Computed values

Formula; Symmetry; Case; Theory; Remark; Result
monoclinic Al2In4N4PSb; Cm; -; BEEF-vdW; -; "density of electronic states g(E) within roughly 0.4 eV on either side of the Fermi level 0.065 states/eV per atom; ΔH_mix relative to AlIn2N2P (Imm2) and AlIn2N2Sb (Imm2) 19.84 meV atom⁻¹"
monoclinic Ag6Pt5; Cm; aluminum replacing platinum (Al_Pt) (next to 8 Ag and 4 Pt), site fraction 1/15; r²SCAN; -; density of electronic states g(E) within roughly 0.4 eV on either side of the Fermi level 0.460 states/eV per atom
PdCu6; R-3m; neutral Pd-on-Cu antisite (site 3 of 3), 28-atom cell; HSEsol; -; density of electronic states g(E) within roughly 0.4 eV on either side of the Fermi level 0.230 states/eV per atom
Au7Ag2; P-31m; neutral Ag vacancy, 27-atom cell; N12; doubtful; density of electronic states g(E) within roughly 0.4 eV on either side of the Fermi level 0.336 states/eV per atom
hexagonal MoSnTe4; P-6m2; neutral tellurium-on-tin antisite defect (Te_Sn), 24-atom simulation cell; MS-PBEl; -; density of electronic states g(E) within roughly 0.4 eV on either side of the Fermi level 0.346 states/eV per atom
monoclinic AgSe4Te; P2/c; -; GGA-PBEsol; -; density of electronic states g(E) within roughly 0.4 eV on either side of the Fermi level 0.435 states/eV per atom
monoclinic Mo2ReS8V; Cm; nitrogen replacing sulfur (N_S) (site 6 of 8), site fraction 1/16; rVV10; -; density of electronic states g(E) within roughly 0.4 eV on either side of the Fermi level 0.330 states/eV per atom
hexagonal InN2Y3; P6_3/mmc; bismuth replacing yttrium (Bi_Y) (3-fold site), site fraction 1/18; vdW-DF3-opt2; -; density of electronic states g(E) within roughly 0.4 eV on either side of the Fermi level 0.362 states/eV per atom
Pd5InGe; P4/mmm; Au substituting for Pd (12-fold site), 1 in 20; HSE; -; density of electronic states g(E) within roughly 0.4 eV on either side of the Fermi level 0.203 states/eV per atom
trigonal Mo3Ta4W2; P-3m1; -; r²SCAN; -; density of electronic states g(E) within roughly 0.4 eV on either side of the Fermi level 0.623 states/eV per atom
Sc3TaPt12; P4/mmm; neutral O interstitial, 32-atom cell; r²SCAN; -; density of electronic states g(E) within roughly 0.4 eV on either side of the Fermi level 0.473 states/eV per atom
rhombohedral Hf3N; R-3c; -; r²SCAN; -; density of electronic states g(E) within roughly 0.4 eV on either side of the Fermi level 0.597 states/eV per atom
orthorhombic Al3Ni2U; Cmmm; neutral nickel-on-uranium antisite defect (Ni_U), 36-atom simulation cell; r²SCAN; -; "density of electronic states g(E) within roughly 0.4 eV on either side of the Fermi level 0.695 states/eV per atom; spin polarisation near the Fermi level 6.88 %; total spin magnetic moment of the cell 2.786 μ_B; maximum spin magnetic moment on a single atom 2.198 μ_B"
Zn3Ga3Al; R-3; neutral He interstitial, 28-atom cell; GGA-PBEsol; -; density of electronic states g(E) within roughly 0.4 eV on either side of the Fermi level 0.289 states/eV per atom
orthorhombic MoSe3TaTe; Pmm2; iron replacing molybdenum (Fe_Mo) (next to 4 Se and 2 Te), doped with 25% iron; OFR2; -; density of electronic states g(E) within roughly 0.4 eV on either side of the Fermi level 0.501 states/eV per atom
triclinic ordered TaW2.5Mo0.5N4; P1; -; r²SCAN; -; density of electronic states g(E) within roughly 0.4 eV on either side of the Fermi level 0.435 states/eV per atom
Au7GaSn2Sb2; I4/mmm; neutral Sn-on-Au antisite (6-fold site), 24-atom cell; GGA-PBEsol; -; density of electronic states g(E) within roughly 0.4 eV on either side of the Fermi level 0.437 states/eV per atom
SrPd2P4; I4/mmm; -; HSE; -; "density of electronic states g(E) within roughly 0.4 eV on either side of the Fermi level 0.119 states/eV per atom; shear modulus (VRH average) 41.12 GPa; isotropic Young's modulus in the Voigt–Reuss–Hill (VRH) scheme 108.4 GPa; c11 197.4 GPa; c12 39.46 GPa; c13 63.57 GPa"
tetragonal As2BaNiV; I-4m2; -; r²SCAN; -; "density of electronic states g(E) within roughly 0.4 eV on either side of the Fermi level 0.501 states/eV per atom; spin polarisation near the Fermi level 40.23 %; maximum spin magnetic moment on a single atom 1.618 μ_B"
orthorhombic SnZr2; Pnma; neutral tin-on-zirconium antisite defect (Sn_Zr) (site 2 of 2), 24-atom simulation cell; HSE12s; -; density of electronic states g(E) within roughly 0.4 eV on either side of the Fermi level 0.605 states/eV per atom
orthorhombic AlNZr3; Cmcm; hafnium replacing zirconium (Hf_Zr) (14-fold site), site fraction 1/18; optPBE-vdW; -; density of electronic states g(E) within roughly 0.4 eV on either side of the Fermi level 0.625 states/eV per atom
orthorhombic B4Ca2NiRh4; Fmmm; zirconium replacing calcium (Zr_Ca), site fraction 1/8; vdW-DF2; -; density of electronic states g(E) within roughly 0.4 eV on either side of the Fermi level 0.258 states/eV per atom
hexagonal CoCrGe; P6_3/mmc; arsenic replacing germanium (As_Ge), site fraction 1/12; HSE; -; "density of electronic states g(E) within roughly 0.4 eV on either side of the Fermi level 0.328 states/eV per atom; spin polarisation near the Fermi level 31.16 %; total spin magnetic moment of the cell 41.81 μ_B; maximum spin magnetic moment on a single atom 3.010 μ_B"
Cr4InAlC2; P-6m2; neutral C-on-Al antisite, 32-atom cell; r²SCAN; doubtful; "density of electronic states g(E) within roughly 0.4 eV on either side of the Fermi level 0.587 states/eV per atom; spin polarisation near the Fermi level 18.19 %; total spin magnetic moment of the cell 17.95 μ_B; maximum spin magnetic moment on a single atom 2.136 μ_B"
orthorhombic Mg2Si; Pnma; tin replacing magnesium (Sn_Mg) (12-fold site), site fraction 1/16; HSE; -; density of electronic states g(E) within roughly 0.4 eV on either side of the Fermi level 0.176 states/eV per atom
orthorhombic CaSb4V3; Fmmm; -; WC; -; density of electronic states g(E) within roughly 0.4 eV on either side of the Fermi level 0.804 states/eV per atom
CaAg6Al6; C2/m; neutral Ag vacancy (site 2 of 3), 26-atom cell; DFT-LDA; -; density of electronic states g(E) within roughly 0.4 eV on either side of the Fermi level 0.306 states/eV per atom
D019 Co3Pt; -; -; r²SCAN; -; "density of electronic states g(E) within roughly 0.4 eV on either side of the Fermi level 0.643 states/eV per atom; spin polarisation near the Fermi level -59.00 %; maximum spin magnetic moment on a single atom 1.956 μ_B"
L12 Pt3Ti; Pm-3m; -; mBEEF; -; density of electronic states g(E) within roughly 0.4 eV on either side of the Fermi level 0.619 states/eV per atom
L21 AlCo2Nb; -; tin replacing niobium (Sn_Nb), site fraction 1/8; GGA-PBEsol; -; "density of electronic states g(E) within roughly 0.4 eV on either side of the Fermi level 0.593 states/eV per atom; spin polarisation near the Fermi level 1.84 %; total spin magnetic moment of the cell 14.52 μ_B; maximum spin magnetic moment on a single atom 0.997 μ_B"
triclinic Hf14Ir19Pd2Sc14; P1; pair in the close arrangement; HSE; -; density of electronic states g(E) within roughly 0.4 eV on either side of the Fermi level 0.255 states/eV per atom
rhombohedral HfN7Ti4Zr2; R3m; oxygen replacing nitrogen (O_N) (site 4 of 7), doped with 4.76% oxygen; HSE; -; density of electronic states g(E) within roughly 0.4 eV on either side of the Fermi level 0.284 states/eV per atom